{"formula": "orthorhombic barium palladium sulfide (BaPdS2)", "sg": "#63", "xc": "r²SCAN+rVV10", "ΔE_f [eV/atom]": -1.4}
{"formula": "BaSrMg2S4", "sg": "Cm", "xc": "r²SCAN, of the electrons alone, at long wavelengths", "optical birefringence": 0.015, "optical index n": 2.092}